DFT results

zinc-blende InSb in F-43m, Y on In's site
functional: DD-RSH-CAM
shortest Y–Sb bond length, q = 0: 2.92 Å
off-center displacement of Y (charge state 0): 0.19 Å